diamond (carbon), As–C defect pair (As_C–C_i), net charge +2, C1 with pseudo-Cs symmetry | PBEsol at r2SCAN's lattice | smallest bond length r(C–C) in the defect center 1.308 Å